Computed values

## amorphous SiOCN network in which 11% of the atoms are hydrogen (simulation cell Si$_{40}$O$_{40}$N$_{18}$C$_{10}$H$_{14}$), reaction Si-O + H2S → Si-SH + H-O of one molecule with one Si-O bond, at one 1.62 Å bond picked as typical, with the attacked Si bonded to 3 O and 1 N, and the leaving O to 2 Si at an angle of 120° to the bond
PBE0-D3(BJ) on r²SCAN+rVV10 geometries results
remark: the glass is a bond-switching model; the attacked bond doesn't fully break
theoretical gap of the cell at Γ (at the transition state): 5.42 eV
theoretical gap of the cell at Γ (in the product): 5.97 eV